First-principles data

Ta2RuGe2 (P4/mbm) was studied in PBEsol+DMFT, where its calculated band-gap energy equals 0.00 eV.

AgAuBaGe2 (I-4m2) was studied in LDA+SOC, where its calculated band-gap energy equals 0.00 eV.

Cu2HgGeSe2Te2 (P1) was studied in HSE, where its calculated band-gap energy equals 0.29 eV.

NiTiGe (P-62m) (-1.6% biaxial strain parallel to (10-10)) was studied in optPBE-vdW, where its calculated band-gap energy equals 0.00 eV.

ordered Sn0.25Ge0.75Se0.75Te0.25 (Amm2) (+1% biaxial strain parallel to (100)) was studied in r²SCAN0, where its calculated band-gap energy equals 1.10 eV.

Within HSE, Zn2CdS3 (P3m1) is found to have a calculated band-gap energy of 2.45 eV.

Within GGA-PBEsol, ordered InP0.25As0.25Sb0.5 (Aem2) (P = 1.5 GPa) is found to have a calculated band-gap energy of 0.00 eV.

Within r²SCAN+SOC, Cu4PtPd3 (Im-3m) is found to have a calculated band-gap energy of 0.00 eV.

Within TPSS, PtCo2Mo (I4/mmm) (P = 10 GPa) is found to have a calculated band-gap energy of 0.00 eV.

Mo2SnSe2Te4 (P3m1) was studied in GGA-PBEsol, where its calculated band-gap energy equals 0.00 eV.

Within HSE06+D3, C4H8N2O2Se (P-1) (+1% biaxial strain in the (010) plane) is found to have a calculated band-gap energy of 3.39 eV.

Within revTPSS, SiGe (I-4m2) (on the lattice of SiSn) is found to have a calculated band-gap energy of 0.00 eV. Experimentally, Si0.5Ge0.5 (alloy, amorphous) has an optical gap of 1.43 eV (film, hydrogenated a-Si,Ge:H, about 50 at.% Ge, magnetron sputtered, Tauc plot).